Computed values

Ba3Ti2O7 [No. 42]
functional: r2SCAN
remark: without LO-TO splitting
maximum zone-center phonon frequency (no LO-TO splitting): 616 cm⁻¹

Li3MgZrNb3W4O24 [No. 3]
functional: r2SCAN
remark: without LO-TO splitting
maximum zone-center phonon frequency (no LO-TO splitting): 990 cm⁻¹

Ba8Hf7TiO24 [No. 221]
functional: r2SCAN
remark: without LO-TO splitting
maximum zone-center phonon frequency (no LO-TO splitting): 826 cm⁻¹

Rb3ReO5 [P21]
functional: r2SCAN0
remark: without LO-TO splitting
maximum zone-center phonon frequency (no LO-TO splitting): 927 cm⁻¹

hexagonal perovskite BaLa4Ti4O15
functional: r2SCAN
remark: without LO-TO splitting
maximum zone-center phonon frequency (no LO-TO splitting): 765 cm⁻¹

Ba8ZrTi7O24 [No. 107]
functional: r2SCANh
remark: without LO-TO splitting
maximum zone-center phonon frequency (no LO-TO splitting): 817 cm⁻¹

ScGa7N8 [No. 8]
functional: r2SCAN
remark: without LO-TO splitting
maximum zone-center phonon frequency (no LO-TO splitting): 711 cm⁻¹

RbSb3Se5 [No. 14]
functional: r2SCAN+rVV10
remark: without LO-TO splitting
maximum zone-center phonon frequency (no LO-TO splitting): 228 cm⁻¹

Ti3Sn7O20 [Cmmm]
functional: r2SCAN
remark: without LO-TO splitting
maximum zone-center phonon frequency (no LO-TO splitting): 773 cm⁻¹

Sr18NiTi6Si2O36 [Fmmm]
functional: r2SCAN
remark: without LO-TO splitting
maximum zone-center phonon frequency (no LO-TO splitting): 846 cm⁻¹

K2Cd6Te7 [No. 102]
functional: r2SCAN+rVV10
remark: without LO-TO splitting
maximum zone-center phonon frequency (no LO-TO splitting): 201 cm⁻¹

Fe9O10 [No. 2]
functional: r2SCAN+U
remark: without LO-TO splitting
maximum zone-center phonon frequency (no LO-TO splitting): 547 cm⁻¹

Na14Cu7Ti5Sn2O28 [No. 10]
functional: r2SCAN+U
remark: without LO-TO splitting
maximum zone-center phonon frequency (no LO-TO splitting): 657 cm⁻¹

RbInS2 [No. 15]
functional: r2SCAN+rVV10
remark: without LO-TO splitting
maximum zone-center phonon frequency (no LO-TO splitting): 352 cm⁻¹

CaGeN2 [Pca21]
functional: r2SCAN
remark: without LO-TO splitting
maximum zone-center phonon frequency (no LO-TO splitting): 799 cm⁻¹

iron(III) vanadate [No. 63]
functional: r2SCAN+U
remark: without LO-TO splitting
maximum zone-center phonon frequency (no LO-TO splitting): 927 cm⁻¹